Calculated properties

tetragonal KTlH2I4 (I422, no. 97) by HSE => mean atomic volume 35 Å³/atom